At the rev-vdW-DF2 level, SiCl2SiCl3* → SiCl3* + SiCl2* on Si-terminated IrSi(011) (lattice parameters b < a < c) (remark: the barrier may be too low, as DFT didn't follow the whole path) shows a d(Si–Si) at the saddle point for the bond being cleaved of 3.53 angstrom, a rigid-slab imaginary frequency at the first-order saddle point, given as a positive number of 3 1/cm, a net adsorbate charge at the transition state from Bader analysis of -0.15 e and a zero-point energy correction to the forward activation energy of -0.03 eV. At the rev-vdW-DF2 level, SiH3SiH* → SiH3* + SiH* on Si-terminated CoSi2(111) (remark: an earlier saddle may be higher) shows a d(Si–Si) at the saddle point for the bond being cleaved of 3.31 angstrom, a rigid-slab imaginary frequency at the first-order saddle point, given as a positive number of 129 1/cm, a net adsorbate charge at the transition state from Bader analysis of 0.03 e and a zero-point energy correction to the forward activation energy of -0.06 eV. At the rev-vdW-DF2 level, Si2Cl6(ads) → 2 SiCl3(ads) on PtSi(011) (Si termination, cell axes b < a < c) (remark: DFT didn't follow the whole path) shows a d(Si–Si) at the saddle point for the bond being cleaved of 2.40 angstrom, a rigid-slab imaginary frequency at the first-order saddle point, given as a positive number of 39 1/cm, a net adsorbate charge at the transition state from Bader analysis of -0.33 e and a zero-point energy correction to the forward activation energy of -0.03 eV. At the rev-vdW-DF2 level, the reaction cyclo[SiSiSi]* → SiSiSi* on Mo(321) (remark: the saddle has no imaginary mode on a rigid slab) shows a d(Si–Si) at the saddle point for the bond being cleaved of 3.48 angstrom, a net adsorbate charge at the transition state from Bader analysis of -0.77 e and a zero-point energy correction to the forward activation energy of 0.00 eV. At the rev-vdW-DF2 level, the reaction SiH3SiH2SiH2* → SiH3SiH2* + SiH2* on Si-terminated tetragonal WSi2(112) shows a d(Si–Si) at the saddle point for the bond being cleaved of 2.41 angstrom, a rigid-slab imaginary frequency at the first-order saddle point, given as a positive number of 97 1/cm, a net adsorbate charge at the transition state from Bader analysis of 0.01 e and a zero-point energy correction to the forward activation energy of -0.02 eV. At the rev-vdW-DF2 level, the reaction SiH3SiH2* → SiH3* + SiH2* on Si-terminated Mo3Si(110) shows a d(Si–Si) at the saddle point for the bond being cleaved of 3.31 angstrom, a rigid-slab imaginary frequency at the first-order saddle point, given as a positive number of 105 1/cm, a net adsorbate charge at the transition state from Bader analysis of -0.34 e and a zero-point energy correction to the forward activation energy of -0.02 eV.